Simulation summary

When the (111) surface of L12 TiNi3 in Pm-3m (4.1 Å film) is calculated with r²SCAN+rVV10, the workfunction is 4.8 eV.

When the (0001) face of MnCo₂ in P3̄m1 (5.9 Å thick film) is calculated with WC (remark: doubtful), the workfunction is 4.7 eV.

When the (110) face of Li₂ZnGe in F4̄3m (8.6 Å thick film) is calculated with DFT (PBE), the workfunction is 3.3 eV.

When the (101) face of CoNiSi₄ in P4/mmm (12.3 Å thick film) is calculated with DFT (PBE), the workfunction is 4.9 eV.

We ran PBE+D3 on the (010) face of InGa₂PSb₂ in Imm2 (6.4 Å thick film) and found that its workfunction is 4.4 eV.

We ran DFT (PBEsol) on a (112̄0) surface slab of scandium diboride (ScB₂) (around 11 angstroms thick, outermost scandium swapped out for zirconium) and found that its workfunction is 3.8 eV.

We ran DFT (PBE) on the (110) face of NiAg in Pm3̄m (4.2 Å thick film) and found that its workfunction is 4.5 eV.

In experiments on CuO (C2/c), the work function is 5.34 eV (photoemission). When the (101) face of copper(II) oxide (CuO) in P4₂/mmc (5.0 Å thick film) is calculated with r2SCAN meta-GGA, the workfunction is 5.7 eV.

When the (010) face of Pt₃S₂Se₄ in C2/m (22.2 Å thick film) is calculated with DFT-LDA, the workfunction is 5.4 eV.

We ran DFT (PBEsol) on a neutral missing sulfur atom (VS) (next to 2 Mo and 1 Re) in a sheet of MoReS₄ (36-site supercell) and found that its workfunction is 4.5 eV.

We ran DFT (PBEsol) on the (100) face of RuAl₂ in I4/mmm (15.6 Å thick film) and found that its workfunction is 4.4 eV.

When the (001) face of C54 titanium digermanide in Fddd (11.0 Å thick film) is calculated with DFT (PBE), the workfunction is 4.1 eV.

We ran DFT (PBE) on the (11-20) surface of PdAu in R-3m (8.6 Å film) and found that its workfunction is 5.1 eV.

When the (101̄0) face of ThRhAl in P6̄2m (6.1 Å thick film) is calculated with r²SCAN+SOC, the workfunction is 2.8 eV.

When the (010) face of β-tungsten diphosphide (11.1 Å thick film) is calculated with r2SCAN meta-GGA, the workfunction is 4.9 eV.

When the (010) face of orthorhombic indium monosulfide in Pnnm (21.4 Å thick film) is calculated with WC, the workfunction is 4.4 eV.

We ran BLYP on the (110) surface of L10 NiCu in P4/mmm (14.2 Å film) and found that its workfunction is 4.4 eV.

When the (112̄0) face of CoNiAs₂ in P3̄m1 (7.2 Å thick film) is calculated with DFT (PBEsol), the workfunction is 4.9 eV.

We ran DFT (PBE) on the (100) surface of TiTaCo2Si2 in Pmn21 (5.5 Å film) and found that its workfunction is 4.5 eV.

We ran DFT (PBEsol) on a substitutional bismuth impurity at the selenium site (BiSe) in a sheet of SnPtS₂Se₂ (25% Bi doping) (remark: doubtful) and found that its workfunction is 5.7 eV.

We ran DFT (PBEsol) on the (100) face of CuVOTe in P4/nmm (5.4 Å thick film) and found that its workfunction is 4.0 eV.

When the (010) face of cobalt monoboride (CoB) in Cmcm (10.7 Å thick film) is calculated with DFT (PBEsol), the workfunction is 5.2 eV.

We ran DFT (PBEsol) on a (010) surface slab of TiVS₂ (around 12 Å in thickness, indices relative to the ordered structure's axes, outermost Ti exchanged for Cr) (remark: doubtful) and found that its workfunction is 3.6 eV.

Measurements on PtSi (Pnma) find a work function of 5.4 eV (approximate mid-value of reported values). We ran DFT-LDA on the (001) face of orthorhombic platinum silicide in Pnma (6.0 Å thick film) and found that its workfunction is 4.9 eV.